At the ωB97M-V with measured sublimation enthalpies level, the reaction NiCp(NO)(g) + 5/2 H2(g) → Ni(s) + 5/2 C2H4(g) + NO(g) (remark: this method missed its lab check) shows a ΔH_298K for the reaction of -0.64 eV.
According to r2SCAN+rVV10 on rev-vdW-DF2 geometries, an ordered monolayer of the sulfonic acid C6H6O3S (R-SO3H → RSO3* + H*, R = phenyl, H* on a surface anion) on bare tetragonal SrTiO3(001), SrO-ended (Γ = 4.95 molecules nm⁻², 3/cell) (remark: not checked against measurements; includes a rearrangement of the surface) has a SAM formation energy per molecule vs the unfunctionalized surface and gas-phase precursor (negative if exothermic) of -2.97 eV.
At the HISS level, interstitial O near the interface of Al2SiO5 on GaN(0001) (5.4 Å into the GaN from interface 2, the N face, (000-1), of GaN against Al2SiO5, bonded to 4 Ga at charge +2, bonded to 3 Ga at charge -2) (remark: one site in one model; the same calculation in HSE06 missed its lab check) shows an effective correlation energy U_eff at charge state -1 of -1.61 eV.
At the r²SCAN level, N on O's site next to a vacancy of Ga in beta-Ga2O3 (space group C2/m) (on the Ga site with 4 O neighbours at a mean 1.84 Å and the O site with 3 Ga neighbours at a mean 1.87 Å, net spin 0 μB at charge -2 and 1 μB at charge -3) (remark: one charge is never the lowest (negative U); a lower electronic state was found; the pair isn't bound at some charges; one vibration describes it poorly; from an extrapolated curve; such values missed their lab check) shows a Huang–Rhys factor for lattice relaxation after the charge-state change -2 → -3, evaluated in charge state -3 of 110.
According to DD-r2SCAN, a silicon-on-yttrium substitution in C-type Y2O3 (Y sublattice position coordinated by 6 O atoms, mean separation 2.28 Å, total spin magnetization 1 μB (charge state 0), 0 μB (charge state -1), metastable state of the -1 defect) (remark: one charge is never the lowest (negative U); a lower electronic state was found; such barriers missed their lab check, and real ones can be far lower) has an electron capture barrier Eb (classical, CCD, initial charge state q = 0) of 0.07 eV and a Marcus-theory energy barrier to electron capture, initial charge 0 of 0.07 eV.
According to r²SCAN, a Ga atom (bonded to 4 O at 1.81 to 1.89 Å) (the highest in coupling of 4 such) in amorphous In-Ga-Zn-O (In:Ga:Zn = 1:4:1) (defect-free, melt-quenched sample 3) (remark: such values missed their lab check; a learned potential made the glass) has a C_Q (e²qQ/h) of ⁷¹Ga of 23.0 MHz and a quadrupolar asymmetry of 0.87.
At the r2SCAN+rVV10 level, a Si atom (in C4H13N2Si; bonded to H and 2 N, and to O of the surface) of the adsorbed product of the step O-H* + SiH(NMe2)3 → O-SiH(NMe2)2* + HNMe2 on hydroxylated m-ZrO2(-111) at a bridging OH coverage of 4.5 nm⁻² (surface concentration Γ = 0.75 nm⁻²) (remark: the product may have lower forms) shows a d_Si-H of 1.48 angstrom, a min. Si-N bond distance of 1.71 angstrom, a distance from Si to its farthest bonded N neighbor of 1.80 angstrom, a d(Si–O_surf) of 1.60 angstrom and a vertical position with respect to the top non-H surface atom prior to adsorption of 1.3 angstrom.
According to PBEsol on HSE06 geometries, a fluorine-on-oxygen substitution paired with a nitrogen-on-oxygen substitution in rutile SnO2 (charge +1, spin 1/2, about C2v symmetry, nucleus: O with 3 Sn at 2.05 to 2.07 Å, 3.43 Å from the atom with the most spin, mean of 2 alike) has a ¹⁷O A_iso of 0.57 MHz, an electron–nuclear dipolar coupling constant T for ¹⁷O (A∥ = A_iso + 2T) of -0.71 MHz, a nuclear quadrupole coupling constant of ¹⁷O of 6.42 MHz and a net spin within the atom's Voronoi cell of 0.003 electrons.
At the DD-PBE0 on HSE06 geometries level, a rhenium-on-silicon substitution in β-Si3N4 (space group P6_3/m) (charge 0, spin 1/2, about Cs symmetry, nucleus: N with 2 Si at 1.72 Å and 1 Re at 2.04 Å, 2.04 Å from the atom with the most spin) shows a ¹⁴N Fermi contact hyperfine constant of -6.51 MHz, a ¹⁴N anisotropic hyperfine constant b (A∥ = a + 2b) of 0.91 MHz, a quadrupolar coupling constant CQ for nitrogen-14 of -2.50 MHz and a net spin within the atom's Voronoi cell of 0.033 electrons.
According to rev-vdW-DF2, (CH3)3CNH2 on Ru(0001) + 1.9 chd/nm² precoverage (1.59 nm² cell, chd: 1,3-cyclohexadiene) (remark: this method missed its lab check on clean surfaces; the clean surface's cell may differ in width) has a ΔΔE_ads vs. clean surface (positive = weaker binding) of 0.32 eV.
At the r²SCAN level, Zn2SnO4 (P4122) with 12.5% Hf substitution for Zn (3.1×10²¹ cm⁻³) (ordered neutral dopants, site CN = 6 (O neighbors), undoped-host lattice (r2SCAN), site sym. 1, w/o SOC) (remark: not checked against measurements; another form is close in energy, and other methods may prefer it) shows a dopant-induced energy shift of the lowest-lying state split from the valence-band edge of -0.219 eV, a spectral weight in the lowest-energy level arising from valence band edge splitting of 11 %, a ΔE on doping of the 2nd-lowest split VBM level of -0.158 eV, a spectral weight in the next-to-lowest level arising from valence band edge splitting of 8 %, a doping-induced shift of the third-lowest split valence band edge level of -0.054 eV and a spectral weight of the third-lowest level into which the valence band edge splits of 9 %.
At the PBEsol on HSE06 geometries level, a magnesium-on-gallium substitution paired with a manganese-on-gallium substitution in GaN (charge +1, spin 1, about Cs symmetry, nucleus: Ga with 4 N at 1.89 to 2.06 Å, 3.24 Å from the atom with the most spin, mean of 2 alike) shows a ⁶⁹Ga quadrupolar coupling constant CQ of 29.4 MHz and a net spin within the atom's Voronoi cell of 0.009 electrons.